First-principles data

* Zn (Fm-3m, cubic): r²SCAN+rVV10 density 7.71 g/cm3, atomisation energy per atom 1.65 eV/atom, density of states at the Fermi level 0.287 per eV per atom; vs observed: Zn (distorted hcp, P63/mmc): density 7.13 g/cm³; Zn (hcp, P63/mmc): cohesive energy 1.35 eV per atom (0 K)
* La5Ir19P12 (P-62m, hexagonal): r2SCAN density 13.76 g/cm3, formation energy ΔEcp relative to the most competing phases 42 meV atom⁻¹, atomisation energy per atom 6.28 eV/atom, density of states at the Fermi level 0.40 per eV per atom
* Nb2S (C2/m, monoclinic): r2SCAN density 6.82 g/cm3, formation energy ΔEcp relative to the most competing phases 15 meV atom⁻¹, atomisation energy per atom 6.03 eV/atom, density of states at the Fermi level 0.55 per eV per atom
* spinel Co3S4: r2SCAN density 4.80 g/cm3, formation energy ΔEcp relative to the most competing phases -43 meV atom⁻¹, atomisation energy per atom 4.23 eV/atom; vs observed: density 4.8 g/cm³ (linnaeite)
* La7Ni16 (I-42m): r2SCAN density 8.38 g/cm3, formation energy ΔEcp relative to the most competing phases -16 meV atom⁻¹, atomisation energy per atom 4.70 eV/atom, density of states at the Fermi level 0.56 per eV per atom
* Ag2TeO4 (C2/c, monoclinic): r2SCAN density 7.08 g/cm3, formation energy ΔEcp relative to the most competing phases -16 meV atom⁻¹, atomisation energy per atom 3.45 eV/atom
* HgV2O6 (Pbcn, orthorhombic): r2SCAN density 6.46 g/cm3, formation energy ΔEcp relative to the most competing phases 28 meV atom⁻¹, atomisation energy per atom 5.01 eV/atom
* Y2Cu2Ge3 (Cmcm, orthorhombic): r2SCAN density 6.83 g/cm3, formation energy ΔEcp relative to the most competing phases 12 meV atom⁻¹, atomisation energy per atom 4.63 eV/atom, density of states at the Fermi level 0.22 per eV per atom
* Cd5OS4 (I-4m2, tetragonal): r2SCAN density 5.07 g/cm3, formation energy ΔEcp relative to the most competing phases 48 meV atom⁻¹, atomisation energy per atom 2.85 eV/atom
* C14 YOs2 (P63/mmc, hexagonal): r²SCAN+rVV10 density 14.66 g/cm3, formation energy ΔEcp relative to the most competing phases -205 meV atom⁻¹, atomisation energy per atom 7.49 eV/atom, density of states at the Fermi level 1.00 per eV per atom
* BaNi4O8 (R-3m, rhombohedral): r²SCAN+U+rVV10 density 4.73 g/cm3, formation energy ΔEcp relative to the most competing phases 76 meV atom⁻¹
* LiYS2 (R-3m, rhombohedral): r²SCAN+rVV10 density 3.30 g/cm3, formation energy ΔEcp relative to the most competing phases -51 meV atom⁻¹, atomisation energy per atom 5.17 eV/atom
* Sc6Ru5Sn (Immm, orthorhombic): r2SCAN density 7.21 g/cm3, formation energy ΔEcp relative to the most competing phases -22 meV atom⁻¹, atomisation energy per atom 5.54 eV/atom, density of states at the Fermi level 0.31 per eV per atom
* Hf3TiV8 (Cm): r2SCAN density 8.43 g/cm3, formation energy ΔEcp relative to the most competing phases 56 meV atom⁻¹, atomisation energy per atom 5.04 eV/atom, density of states at the Fermi level 1.43 per eV per atom
* ordered Hg0.25Cd0.75O (Pmn21, orthorhombic): r2SCAN density 7.53 g/cm3, formation energy ΔEcp relative to the most competing phases 113 meV atom⁻¹, atomisation energy per atom 2.82 eV/atom
* Sc3SnO (Pm-3m, cubic): r²SCAN+rVV10 density 5.19 g/cm3, formation energy ΔEcp relative to the most competing phases 67 meV atom⁻¹, atomisation energy per atom 5.43 eV/atom, density of states at the Fermi level 1.01 per eV per atom
* MnNi6Al (Fm-3m, cubic): r2SCAN density 8.16 g/cm3, formation energy ΔEcp relative to the most competing phases 17 meV atom⁻¹, atomisation energy per atom 4.64 eV/atom, density of states at the Fermi level 0.54 per eV per atom
* 4H-NbSe2: r²SCAN+rVV10 density 6.20 g/cm3, formation energy ΔEcp relative to the most competing phases -47 meV atom⁻¹, atomisation energy per atom 5.07 eV/atom, density of states at the Fermi level 0.34 per eV per atom; vs observed: density 6.28 g/cm³ (layered hexagonal)
* Zr2CoCuSn2 (I-42d, tetragonal): r²SCAN+rVV10 density 7.84 g/cm3, formation energy ΔEcp relative to the most competing phases -67 meV atom⁻¹, atomisation energy per atom 5.22 eV/atom
* TiIr3O8 (Immm): r2SCAN density 9.81 g/cm3, formation energy ΔEcp relative to the most competing phases 42 meV atom⁻¹, atomisation energy per atom 5.57 eV/atom, density of states at the Fermi level 0.36 per eV per atom
* Sc10Ge3Te3 (P-62m): r2SCAN density 5.11 g/cm3, formation energy ΔEcp relative to the most competing phases 56 meV atom⁻¹, atomisation energy per atom 4.59 eV/atom, density of states at the Fermi level 0.53 per eV per atom
* BaCa2Ti2O7 (I4/mmm): r2SCAN density 4.66 g/cm3, formation energy ΔEcp relative to the most competing phases 26 meV atom⁻¹, atomisation energy per atom 6.32 eV/atom
* FeNiSb4 (P2/m): r2SCAN density 8.00 g/cm3, formation energy ΔEcp relative to the most competing phases 41 meV atom⁻¹, atomisation energy per atom 3.31 eV/atom, density of states at the Fermi level 0.24 per eV per atom; vs observed: Fe0.5Ni0.5Sb2 (alloy, loellingite, Pnnm): density 8.12 g/cm³
* Cs2ZnSnTe4 (I-42m, tetragonal): r²SCAN+rVV10 density 5.28 g/cm3, formation energy ΔEcp relative to the most competing phases -5 meV atom⁻¹, atomisation energy per atom 2.87 eV/atom